DFT results

| Formula | System | Theory | Remark | a_iso(¹¹⁵In) [MHz] | ¹¹⁵In A-tensor principal value (smallest by absolute value) [MHz] | Middle eigenvalue of the In-115 hyperfine matrix (ordered by magnitude) [MHz] | Strongest principal hyperfine coupling to the indium-115 nucleus [MHz] |
|---|---|---|---|---|---|---|---|
| low-density a-InGaZnO4 (ρ = 4.75 g/cm³) | In atom (neighbours O at 2.10, 2.20, 2.21 and 2.22 Å; nearest metal Ga at 3.07 Å; 3.54 Å from the defect) with the most spin in its sphere at interstitial H (charge 0; as a hydroxyl; nearest metals Ga at 2.4 Å, Zn at 2.6 Å, In at 2.7 Å, Ga at 3.2 Å and Zn at 3.2 Å) | LAK on r²SCAN geometries | not checked against measurements; a learned potential made the glass; it may ionize in a larger cell; the isotropic part lacks core polarization | 5881 | 5790 | 5795 | 6058 |